- Sc3GaN (Pm-3m, cubic): r2SCAN magnetic moment 0.00 μB per atom
- Pd3CdH (Pm-3m, cubic): linear response in r2SCAN electron-phonon coupling constant λ 0.53
- Ga2GeTe (P-4m2): r2SCAN+rVV10 heat of formation -0.21 eV atom⁻¹
- Sc5Ag3 (P4/mmm, tetragonal): r2SCAN (remark: the magnetic order is undecided) largest local moment 0.44 Bohr magnetons, magnetisation μ0M 0.00 T, spin polarization ratio at the Fermi energy (absolute value) 0.00 %, ferromagnetic stabilization energy relative to the lowest competing magnetic order -3 meV per magnetic atom
- defect chalcopyrite cadmium gallium telluride: r2SCAN+rVV10 ρ 5.66 g cm⁻³, E_compound − E_competing phases -16 meV per atom, atomisation energy per atom 2.93 eV atom⁻¹; vs experiment: density 5.77 g/cm³ (defect chalcopyrite)
- Hf2Pt3 (I4/mmm, tetragonal), (114) surface: r2SCAN vacuum work function 4.00 eV
- chalcopyrite MgSnP2, temperature: 900, bands: hse06, doping: 20: Boltzmann transport at a constant relaxation time (r2SCAN's bands fitted to HSE06's, with spin-orbit coupling) constant-relaxation-time thermoelectric power for 10²⁰ electrons/cm³ at 900 K -253 uV/K, n-type conductivity mass at 900 K and a doping level of 10²⁰ cm⁻³ 0.41 m0, Fermi surface complexity factor at 900 K for an electron concentration of 10²⁰ cm⁻³ 4.3, n-type PF_max (900 K, τ = 10 fs) 104.9 μW/(cm K²), doping-optimised n-type power factor along the most favourable axis at 900 K for a 10 fs scattering time 121.2 μW/(cm K²), n-type power factor anisotropy at 900 K (best-axis peak over worst-axis value at the same doping) 1.6
- SrNi2Sn2 (P4/nmm, tetragonal): r2SCAN+rVV10 heat of formation -0.42 eV atom⁻¹
- cubic thallium(III) oxide, nonmagnetic calculation: r2SCANh computed band gap Eg 0.17 eV; vs experiment: Tl2O3 (Ia-3): band gap 1.4 eV (degenerate n-type)
- SrCu4Si3 (P4/mmm), spin-orbit: if heavy: anisotropic Eliashberg theory in r2SCAN anisotropic Migdal–Eliashberg critical temperature Tc (r²SCAN, SOC-corrected where applicable) 0.2 K
- MoAl5 (R-3c, rhombohedral), (11-20) surface: r2SCAN γ_surf 1.47 J/m2
- AgCuZnGeTe4 (I-4, tetragonal): r2SCAN+rVV10 heat of formation -0.17 eV atom⁻¹